Calculated properties

LaIrNi2 in R3m, Mn substituting for Ir, 1 in 8 / DFT (PBEsol) / substitution energy: 0.96 eV
MgYPdAu, (110) thin film, ca. 12 Å thick, outermost gold exchanged for copper / WC / density of states within about 0.2 eV of the Fermi level: 0.592 states/eV per atom
TaRu5Si4, (101) thin film, thickness: approx. 9 Å, indexing: ordered cell / HSE06 hybrid DFT / work function: 4.50 eV
Pd5Ag4Zn in P4/mmm, tetragonal, (110)-oriented surface, slab thickness = 4.0 Å / DFT (PBEsol) / work function: 4.95 eV
CoVO4 in Cmcm / r2SCAN meta-GGA / lattice constant a: 5.438 Å / lattice constant b: 8.121 Å / lattice constant c: 5.751 Å / density: 4.548 g/cm³ / mean distance to the nearest neighbour: 1.738 Å / shortest distance between two atoms: 1.648 Å
MoSiGe in P3_212, trigonal / DFT (PBEsol) / bulk modulus: 200 GPa
AgCuNiSn in R-3m, rhombohedral, (10-10)-oriented surface, slab thickness = 3.8 Å / DFT-LDA / density of states within about 0.2 eV of the Fermi level: 0.534 states/eV per atom
La2Cu2Ga in P4/mbm, tetragonal / N12 / density of states within about 0.2 eV of the Fermi level: 0.769 states/eV per atom
Cd2ZnS3 in Cm, monoclinic, V_Zn⁰ (site 2 of 2), 36 atoms per supercell, pure elements as reference / DFT (PBEsol) (remark: doubtful) / formation energy: 4.09 eV
Co2PdSi2 in P4/mbm, tetragonal / HSE06 hybrid DFT / density of states within about 0.4 eV of the Fermi level: 0.363 states/eV per atom
CsKNiCl5 in Imm2, orthorhombic / DFT (PBEsol) / hole mass (harmonic mean over directions): 1.774 m_e / highest zone-centre vibration of the computed cell: 361.1 cm⁻¹ / largest spin moment on one atom: 0.647 μB
ZrS2 (zirconium disulphide) in R-3m, rhombohedral, 2D sheet, 2 ML / r2SCAN+D3(BJ)-ATM / hole mass (harmonic mean over directions): 0.286 m_e